DFT results

Within HSE06 on r2SCAN geometries, an O atom (bonded to 2 In and 1 Ga; 2.95 Å from the defect) at an O vacancy holding two H (charge +2; as one H on metal and a hydroxyl; the missing O was bonded to 2 In and 2 Zn; nearest metals In at 2.0 Å, In at 2.2 Å, Zn at 2.2 Å, Zn at 2.3 Å and Ga at 3.4 Å) in low-density amorphous InGaZnO4 (5.24 g/cm³) (remark: such values missed their lab check; a learned potential made the glass) is found to have an oxygen-17 quadrupolar coupling C_Q of 5.49 MHz. Within PBEsol ΔSCF on r2SCAN+rVV10 geometries, a Pt atom (bonded to 4 O) of gaseous bis(acetylacetonato)platinum (Pt(acac)2) (isolated molecule) (remark: its lab check passed, but lacked some of these elements; less sure for a transition metal in a compound) is found to have a core-level Pt 4f7/2 binding-energy shift (relative to Pt bonded to 8 C in gaseous Pt(MeCp)Me3) of -0.66 eV. Within r2SCAN+rVV10, an F atom (bonded to H, and to Ru of the surface; donating an H bond to O) of intact adsorbed HF on Ru(0001)-p(2×2)-O (θ = 1/4, hcp sites) (coverage 0.99 per nm²) is found to have a fluorine–hydrogen bond length of 0.95 Å, a F–Ru bond length to the surface of 2.40 Å, a length of the hydrogen bond donated to oxygen, measured between H and the acceptor of 1.83 Å and a height relative to the topmost heavy atom of the surface before adsorption of 1.1 Å. N on O's site next to a vacancy of O in beta-Ga2O3 (C2/m) (charge +2, spin 1/2, on the O site with 4 Ga at a mean 2.01 Å and the O site with 3 Ga at a mean 1.87 Å, about C1 symmetry, nucleus: Ga with 6 O at 1.92 to 2.09 Å, 3.43 Å from the atom with the most spin) was studied in DD-PBE0 on HSE06 geometries, where its ⁶⁹Ga quadrupole coupling constant equals 12.5 MHz and its net unpaired spin inside the atomic Voronoi polyhedron equals -0.001 electrons. A C atom (in C4CoO4; bonded to O and Co, and to Co of the surface) of reacted Co2(CO)8 (split into 2 × C4CoO4 (on Co and Si)) on clean CoSi2(111) surface with Si–Co–Si trilayer termination (coverage 0.91 per nm²) was studied in RPBE ΔSCF on r2SCAN+rVV10 geometries (remark: its lab check passed, but had no case like this; other products may be lower), where its C 1s core-electron binding energy (CEBE) from EF on a scale anchored to one measured line equals 285.65 eV. the reaction RuS2(g) + e⁻ → RuS⁺(g) + S⁻(g) + e⁻ was studied in PBE0-D3(BJ)//ωB97X-D3(BJ) (remark: not checked against measurements; a ground state's spin is unsure), where its thermodynamic threshold energy at 0 K equals 9.78 eV. Within a collision-limit estimate on r2SCAN-D4//PBE0-D3(BJ), the gas-phase reaction MoF2 → MoF + F (remark: not checked against measurements) is found to have a log10 of the upper limit to the high-pressure-limit rate constant (s⁻¹) at 200 °C of -40.2, a log10 of the upper limit to the high-pressure-limit rate constant (s⁻¹) at 300 °C of -30.4 and a log10 of the upper limit to the high-pressure-limit rate constant (s⁻¹) at 400 °C of -23.5. the reaction CHC* → CH* + C* on Si-terminated ZrSi2(021) (axes c < a < b) was studied in rev-vdW-DF2 (remark: not checked against measurements), where its ΔE of reaction with adsorbates at infinite separation equals -0.70 eV. fluorine at the coincidence-lattice interface between Mo(110) and the N-terminated (000-1) face of wurtzite-structure AlN (one solute atom per 0.84 nm², matched at 6:5 surface cells, rotated by 19.5°, AlN strained by 1.4% and -0.6%) was studied in DFT (PBEsol) (remark: not checked against measurements; an idealized interface, with no sites tried inside the AlN), where its E_seg at the most favorable segregation site, relative to a substitutional site in bulk Mo (negative if bound) equals -3.05 eV. The reaction O-H* + HfCpCl3 → O-Hf(C5H5)Cl2* + HCl (HfCpCl3 = trichloro(cyclopentadienyl)hafnium) at a full inhibitor layer of bis(dimethylamino)dimethylsilane (bound by SiMe2(NMe2)2 + H* → SiC4H12N* + C2H7N; 1.7 per nm²), less one molecule per cell, on a-HfO2 (6.7 OH/nm²) (1.19 nm² cell) was studied in optB88-vdW//r2SCAN+rVV10 (remark: not checked against measurements; from a constrained structure, not a true saddle; one patch of a glass that a learned potential made), where its energy of the transition state with respect to the separated reactants equals -0.91 eV, its activation energy from the adsorbed state equals 0.39 eV and its inhibitor-induced shift in transition-state energy (inhibited minus uninhibited surface, each at its best site) equals 0.28 eV. gaseous Mo(OEt) (name: ethoxomolybdenum) was studied in ωB97M-V//ωB97X-D3(BJ), where its Mo 5s AO contribution to the ionized MO (vertical ionization) equals 59 %, its Mo 4d AO contribution to the ionized MO (vertical ionization) equals 27 %, its O 2p AO contribution to the ionized MO (vertical ionization) equals 6 %, its residual weight of the vertically ionized orbital after projecting out the occupied free-atom shells equals 6 % and its root-mean-square (RMS) radius of the orbital from which the electron is removed in vertical ionization equals 1.8 Å. Within HSE06 ΔSCF on r2SCAN geometries, a Ga atom (with a share of the trapped electrons; neighbours O at 1.88, 1.91 and 2.11 Å; nearest metal Ga at 2.44 Å; 1.47 Å from the defect) at an O vacancy (charge 0; the missing O was bonded to 3 Ga; nearest metals Ga at 1.5 Å, Ga at 1.8 Å, Ga at 2.1 Å, Ga at 3.2 Å and Ga at 3.5 Å) in In-Ga-O in the amorphous phase (In:Ga at. ratio 1:5) (remark: not checked against measurements; a learned potential made the glass) is found to have a gallium 2p core-level binding energy minus its mean value in the film without defects of -0.38 eV. the gas-phase dissociative electron attachment e⁻ + SnHMe3 → SnHMe2⁻ + CH3 was studied in CCSD(T)//ωB97X-D3(BJ) (remark: not checked against measurements), where its thermodynamic threshold energy at 0 K equals 1.33 eV. Within r2SCAN-D4//ωB97X-D3(BJ), the gas-phase ion-pair formation e⁻ + MoSF2 → MoSF⁺ + F⁻ + e⁻ (remark: not checked against measurements) is found to have a thermodynamic threshold energy at 0 K of 10.58 eV. A pair made of substitutional C and substitutional Au in diamond cubic Si (Fd-3m, no. 227) (net spin 1 μB at charge 0 and 2 μB at charge -1) was studied in HSE06 hybrid DFT (remark: the spin is unsure; from an extrapolated curve; such barriers missed their lab check, and real ones can be far lower), where its classical barrier to hole trapping by the defect in charge state -1, from configuration-coordinate curves equals 0.63 eV. An O atom occupying a C lattice site in β-SiC (charge +2, no free-carrier scattering, 1e20 defects/cm³) was studied in PBEsol (partly with r2SCAN force constants) + T-matrix and Boltzmann transport (remark: the same calculation in r2SCAN missed its lab check on dopants that give free carriers; the defect's scattering is probably a little low), where its mean phonon scattering rate at 2 THz due solely to defect-induced IFC changes equals 0.13 ns⁻¹, its mean phonon scattering rate at 3 THz due solely to defect-induced IFC changes equals 0.85 ns⁻¹, its mean phonon scattering rate at 4 THz due solely to defect-induced IFC changes equals 4.2 ns⁻¹, its mean phonon scattering rate at 6 THz due solely to defect-induced IFC changes equals 140 ns⁻¹, its mean phonon scattering rate at 8 THz due solely to defect-induced IFC changes equals 72 ns⁻¹ and its mean phonon scattering rate at 12 THz due solely to defect-induced IFC changes equals 110 ns⁻¹.